Computed values

crystal & space group & method & result \\
\hline
rhombohedral Hf$_{4}$ScN$_{5}$ & R$\bar{3}$m & PBEsol & cell volume per atom 11.3 A^3/atom \\
monoclinic Ni$_{3}$ZrSi$_{2}$ & C2/m & r2SCAN & crystallographic density D$_{x}$ 6.90 g/cm³; formation energy ΔE$_{cp}$ relative to the most competing phases -2 meV per atom; E$_{coh}$ 5.59 eV/atom; density of states at the Fermi level 0.51 per eV per atom \\